DFT results

At the DFT-PBEsol level, monoclinic Fe6MoW (C2/m, no. 12) (2:2 superlattice) shows an E_form of 0.1 eV/atom. At the DFT-HSE06 level, monoclinic Ca2Cu2LaScSe6 (Pm, no. 6) (1:1 superlattice) shows an E_form of -1.7 eV/atom. At the RPA@r2SCAN level, trigonal AsHfPRh2 (P3m1, no. 156) (1:1 superlattice) shows an E_form of -0.8 eV/atom. According to DFT-PBEsol, W2BC2 (Imm2) has an E_form of 0.4 eV/atom. At the MS1 level, Bi2O3 (P-3m1) shows an E_form of -1.1 eV/atom. In experiments on Bi2O3 (monoclinic, P21/c), the formation enthalpy is -574 kJ/mol (298 K). According to PET-OMAD-S (machine-learned potential), hexagonal Al2AsSb (P-6m2, no. 187) (3:3 superlattice) has an E_form of -0.1 eV/atom. According to DFT (LDA), rhombohedral FeMoTi3V3 (R3, no. 146) (1:1 superlattice) (remark: doubtful: it includes the strain energy of another functional's geometry) has an E_form of 0.0 eV/atom. At the DFT-HSE06 level, hexagonal Pd4STe (P-6m2, no. 187) (1:1 superlattice) shows an E_form of -0.3 eV/atom.